DFT results

According to LAK on r2SCAN geometries, a Zn atom (bonded to 4 O at 1.91 to 2.11 Å) in low-density a-InGaZnO₄ (ρ = 5.53 g/cm³) (quenched, defect-free, sample ID 3) (remark: such values missed their lab check; a learned potential made the glass; the sign means little, as η is near 1) has a ⁶⁷Zn C_Q of 22.2 MHz.